CH3CO on Al/Ru-terminated RuAl(110) | rev-vdW-DF2 | shortest bond from adsorbate C to surface Ru 2.02 Å | shortest bond from adsorbate O to surface Al 1.88 Å | shortest bond from adsorbate O to surface Ru 2.25 Å | C-H bond length within the adsorbate 1.10 Å | C-C bond length within the adsorbate 1.51 Å | C-O bond length within the adsorbate 1.38 Å